Computed values

orthorhombic Ag3SI (space group Pmc2_1) by rev-vdW-DF2 -> calculated band gap 0.16 eV [expt.: Ag3SI (β, Pm-3m): optical gap = 1.11 eV (298 K, annealed, photoacoustic spectroscopy)]
hexagonal MoCl3 (space group P6_3/mcm) by r2SCAN+rVV10 -> density 3.26 g/cm³, cohesive energy 3.65 eV/atom [expt.: MoCl3 (phase not stated): density = 3.74 g/cm³]
cubic Pt3Ga3Sn4 (space group Im-3m) by r2SCAN -> energy of formation -0.31 eV per atom
rhombohedral Al9O3N7 (space group R3m) by r2SCAN -> shear modulus 122 GPa, Young's modulus 308 GPa
triclinic Mn2FeWO6 (space group P1) by r2SCAN+U -> energy of formation -2.01 eV per atom
orthorhombic LiNdGeO4 (space group Pbcn) by HSE06 (remark: 4f moments left out) -> net moment 0.00 μB per atom
orthorhombic ThMn2GaC (space group Cmcm) by r2SCAN -> net moment 0.00 μB per atom
orthorhombic LaFeO4 (space group Cmc2_1) by PBE -> net moment 0.00 μB per atom